Calculated properties

Fe<sub>7</sub>Ni (space group Cmmm), +3.6% biaxial strain in the (001) plane by PBEsol (remark: doubtful) -> energy relative to the unstrained structure 28.03 meV/atom
Ru<sub>6</sub>CoNi<sub>3</sub> (space group P4mm), -3.6% biaxial strain in the (001) plane, other dimensions held by PET-OMat-S (machine-learned potential) -> energy relative to the unstrained structure 64.93 meV/atom, average in-plane stress (tensile positive) -25.34 GPa
Hf<sub>2</sub>Ni<sub>2</sub>AlAs (space group I-42d), -1% uniaxial strain along [001] by MACE-MPA-0 (machine-learned potential) -> energy relative to the unstrained structure 0.871 meV/atom, axial stress under uniaxial loading (tensile positive) -1.662 GPa
FePt4Zn (space group P4/mmm), -1.5% biaxial strain in the (001) plane by PET-OMat-S (machine-learned potential) -> energy relative to the unstrained structure 5.066 meV/atom, average in-plane stress (tensile positive) -3.811 GPa
Mn<sub>2</sub>FeCo (space group Amm2), +0.5% biaxial strain in the (001) plane by PET-MAD-S 1.6 (machine-learned potential) -> energy relative to the unstrained structure 0.792 meV/atom, average in-plane stress (tensile positive) 2.404 GPa
In2Al3P5 (space group R3m), +2% biaxial strain in the (0001) plane by GFN1-xTB (tight binding) -> energy relative to the unstrained structure 7.219 meV/atom, average in-plane stress (tensile positive) 2.436 GPa
CdHg3Zn4Se8 (space group P3m1), +0.8% biaxial strain in the (10-10) plane by Stillinger-Weber (force field) -> energy relative to the unstrained structure 0.984 meV/atom, average in-plane stress (tensile positive) 0.780 GPa
rhombohedral graphite (C), +2.4% uniaxial strain along [1-100], other dimensions held by GFN1-xTB (tight binding) -> energy relative to the unstrained structure 17.18 meV/atom, axial stress under uniaxial loading (tensile positive) 26.22 GPa
Ba<sub>2</sub>UZnO<sub>6</sub> (space group Fm-3m), +3% biaxial strain in the (001) plane by r²SCAN -> energy relative to the unstrained structure 11.32 meV/atom, average in-plane stress (tensile positive) 3.792 GPa
Ca<sub>2</sub>FeO<sub>3</sub>Cl (space group P4/nmm), +1% biaxial strain in the (001) plane by SevenNet-l3i5 (machine-learned potential) -> energy relative to the unstrained structure 1.689 meV/atom, average in-plane stress (tensile positive) 1.803 GPa
Te2Se (space group R3m), -2.4% biaxial strain in the (0001) plane by PET-OMat-S+D3(BJ) (machine-learned potential) -> energy relative to the unstrained structure 8.657 meV/atom, average in-plane stress (tensile positive) -1.984 GPa
ordered BaAl<sub>0.5</sub>Ga<sub>0.5</sub>SnH (space group P3m1), +1.5% uniaxial strain along [0001] by PET-OMAD-S (machine-learned potential) -> energy relative to the unstrained structure 0.561 meV/atom, axial stress under uniaxial loading (tensile positive) 0.521 GPa